We ran DFT-PBEsol on NiTiSi$_3$ (space group Cmmm, no. 65) and found that its electronic DOS in a window of about ±0.2 eV centered on the Fermi energy is 0.287 states/eV per atom, its modulus of rigidity (Hill average) is 81.31 GPa, its modulus of elasticity (Hill average) is 207.0 GPa, its Poisson's ratio ν$_H$ in the Hill approximation is 0.273, its isotropic aggregate V$_P$ is 7.584 km s⁻¹ and its polycrystalline transverse sound velocity is 4.238 km s⁻¹.
We ran LAK on Pd4Ag (space group R-3m) and found that its electronic DOS in a window of about ±0.2 eV centered on the Fermi energy is 1.465 states/eV per atom.
We ran rev-vdW-DF2 on Mn$_4$TaTi (space group F$\bar{4}$3m, no. 216) and found that its electronic DOS in a window of about ±0.2 eV centered on the Fermi energy is 1.411 states/eV per atom, its spin polarisation near the Fermi level is 12.02 % and its highest spin magnetic moment among all atomic sites is 0.737 Bohr magnetons.
Measurements on UPTe (I4/mmm) find an ordered moment of 1.4 μB (UGeTe type, for U). When UPTe (space group I4/mmm) is calculated with DFT (LDA), the electronic DOS in a window of about ±0.2 eV centered on the Fermi energy is 2.029 states/eV per atom, the spin polarisation near the Fermi level is 65.38 % and the highest spin magnetic moment among all atomic sites is 1.192 Bohr magnetons.
We ran r²SCAN+rVV10 on GaMgCo$_2$Ir$_2$Ti$_2$ (space group P$\bar{4}$m2, no. 115) and found that its electronic DOS in a window of about ±0.2 eV centered on the Fermi energy is 0.317 states/eV per atom, its spin polarisation near the Fermi level is 73.31 % and its highest spin magnetic moment among all atomic sites is 1.113 Bohr magnetons.
When Sn$_2$Y$_3$Mg (space group P4/mmm, no. 123) (at the lattice parameters of MgY$_3$Ga$_2$) is calculated with vdW-DF2, the electronic DOS in a window of about ±0.2 eV centered on the Fermi energy is 0.570 states/eV per atom.
We ran DFT-r2SCAN on ordered Sr$_{0.5}$Ca$_{0.5}$AuPb (space group P$\bar{3}$m1, no. 164) and found that its electronic DOS in a window of about ±0.2 eV centered on the Fermi energy is 0.284 states/eV per atom.
We ran DFT-r2SCAN on VNb$_8$ (space group I4/mmm, no. 139) (uniaxial strain ∥ [001]: -2.4%) and found that its electronic DOS in a window of about ±0.2 eV centered on the Fermi energy is 1.405 states/eV per atom, its strain energy is 4.698 meV/atom and its tension-positive uniaxial stress is -3.524 GPa.
When GaPd$_6$Ca$_2$ (space group C2/m, no. 12) (uniaxial strain ∥ [100]: +2%) is calculated with r²SCAN+rVV10, the electronic DOS in a window of about ±0.2 eV centered on the Fermi energy is 0.318 states/eV per atom.
When Fe$_3$VTa$_2$ (space group R$\bar{3}$m, no. 166) (120° magnetic order) is calculated with DFT (LDA), the electronic DOS in a window of about ±0.2 eV centered on the Fermi energy is 1.442 states/eV per atom and the highest spin magnetic moment among all atomic sites is 0.001 Bohr magnetons.
We ran v2-sregTM on Zr5In3 (space group Cmmm) and found that its electronic DOS in a window of about ±0.2 eV centered on the Fermi energy is 0.913 states/eV per atom.
When MgLa2CoO6 (space group R-3) is calculated with optB86b-vdW, the electronic DOS in a window of about ±0.2 eV centered on the Fermi energy is 0.566 states/eV per atom, the spin polarisation near the Fermi level is -99.77 % and the highest spin magnetic moment among all atomic sites is 0.733 Bohr magnetons.
We ran OFR2 on Zr$_5$Te$_4$ (space group I4/m, no. 87) (biaxial ε$_∥$ = -1.6%, (001) plane) and found that its electronic DOS in a window of about ±0.2 eV centered on the Fermi energy is 0.588 states/eV per atom.
We ran AM05 on Ga$_2$ZrFe$_2$ (space group I4/mmm, no. 139) and found that its electronic DOS in a window of about ±0.2 eV centered on the Fermi energy is 0.633 states/eV per atom, its spin polarisation near the Fermi level is -3.38 % and its highest spin magnetic moment among all atomic sites is 2.109 Bohr magnetons.
We ran DFT-HSE06 on LiMnSb (space group P4/nmm) (remark: not the ground state) and found that its electronic DOS in a window of about ±0.2 eV centered on the Fermi energy is 0.124 states/eV per atom, its spin polarisation near the Fermi level is -15.46 % and its highest spin magnetic moment among all atomic sites is 4.506 Bohr magnetons.
When NbZr (space group Pmm2, no. 25) (at the lattice parameters of TaNb) is calculated with DFT-HSE06, the electronic DOS in a window of about ±0.2 eV centered on the Fermi energy is 1.302 states/eV per atom.